Simulation summary

HSE06-D3(BJ)//r2SCAN+rVV10 with a CCSD(T) cluster correction predicts that the etch step (*O)SiCl3 + HF(g) → *OH + SiCl3F(g) (HF breaking the last Si-O back bond; once the site has reacted with 2 HCl) on SiO2(101) (α-cristobalite, 4.9 Cl/nm²) (cell area 1.63 nm²) (remark: r2SCAN+rVV10 missed its lab check on barriers) has an activation energy E_a with respect to the adsorbed reactant state of 0.99 eV, a barrier height relative to the separated reactants of 0.78 eV, a reverse barrier height measured from the adsorbed product state of 1.12 eV and a ΔE_overall (maximum of later-state minus earlier-state energy, incl. desorption) of 0.99 eV.